1. TiSiN2O in Cc, monoclinic: r2SCAN meta-GGA cell parameter a 9.545 Å, b lattice parameter 5.802 Å, cell parameter along the c axis 5.085 Å, volumetric mass density 2.829 g cm⁻³, mean NN distance 1.706 Å, angle β between the conventional lattice vectors a and c 90.25 deg
2. zinc blende aluminum antimonide: PBEsol+D3(BJ) bulk modulus K 58 GPa; vs observed: bulk modulus = 58.1 GPa